Within SCAN, the point defect Au_Cu in trigonal Cu-Al compound CuAl₅ in No. 164 (1/4 substitution) is found to have a density of states within about 0.4 eV of the Fermi energy of 0.385 states/eV per atom. Within GAM, a neutral Co vacancy (site 2 of 2) in Sc5Co2Au in Fmmm (32-atom cell) is found to have a density of states within about 0.4 eV of the Fermi energy of 1.204 states/eV per atom. Within PBEsol, Au substituting for Mg in Ba2MgAg7 in P-4m2 (1 in 4) is found to have a density of states within about 0.4 eV of the Fermi energy of 0.379 states/eV per atom. Within PBEsol, the point defect Mn_Pd⁰ (site 3 of 3) in orthorhombic Mn-Pd compound MnPd₅ in No. 38 (36-atom host supercell) is found to have a density of states within about 0.4 eV of the Fermi energy of 1.144 states/eV per atom, a spin polarisation near the Fermi level of 2.47 %, a net magnetic moment of the simulation cell (spin only) of 4.86 μ_B and a max. atomic spin moment ms of 3.929 μ_B.